Simulation summary

| crystal | symmetry | case | theory | remark | calculated band gap Eg [eV] |
|---|---|---|---|---|---|
| trigonal Hf1 Pt1 Se6 Zr1 | P3m1, trigonal | - | HSE06+D3(BJ) | doubtful: the gap is so narrow that the bands may be crossed or inverted | 0.14 |
| SrAu2Si2 | I4/mmm | on the lattice of LaAu2Si2 | DFT (PBEsol) | - | 0.00 |
| tetragonal Cd4 Co1 | I4/m, tetragonal | - | HSEsol | - | 0.00 |
| tetragonal Au2 Si1 Te4 Zn1 | I-4, tetragonal | - | r²SCAN+rVV10 | - | 0.20 |